* anti-NiAs-type rhodium monoboride: r²SCAN energy of formation -0.43 eV per atom
* Sr2LaN2 (space group R-3m): GGA-PBEsol energy of formation -0.92 eV per atom
* Li3VS4 (space group Pmn21): r²SCAN energy of formation -1.25 eV per atom
* TaNbSe2Cl2 (space group Pmn21): optB86b-vdW energy of formation -1.13 eV per atom
* BaN (space group C2/m): r2SCAN+D3 energy of formation -0.68 eV per atom
* InBi (indium bismuthide) (space group P4/nmm): rev-vdW-DF2 energy of formation 0.00 eV per atom
* Sc3Ir (space group Pnma): r²SCAN energy of formation -0.66 eV per atom
* Li2Mg2HgCd5 (space group Amm2): r²SCAN energy of formation -0.19 eV per atom